- ZrCoGe (space group Pnma): r²SCAN+rVV10 mean atomic volume 15.5 Å3/atom